Computed values

crystal; system; method; remark; S 2p3/2 XPS binding energy referred to the vacuum level of the surface before adsorption and calibrated to a single measured peak [eV]
hydroxylated α-Al2O3(0001), with 15.3 bridging OH per nm²; "S atom (in CH3O3S, which has no bond to the surface; bonded to 3 O and C; accepting an H bond from O) of reacted MeSO3H (split into CH3O3S (with no bond to the surface) and H (on O)), coverage 0.73 per nm²"; PBEsol ΔSCF on r²SCAN+rVV10 geometries; "its lab check passed, but had no case like this; other products may be lower"; 172.06
clean β-Si₃N₄(0001) surface; S atom (bonded to 2 H, and to Si of the surface) of intact adsorbed H2S, coverage 0.67 × 10¹⁴ cm⁻²; HSE06 ΔSCF on r²SCAN+rVV10 geometries; "its lab check passed, but had no case like this; the surface is metastable, as it has a lower form; at best metastable, as a reacted form is lower"; 171.00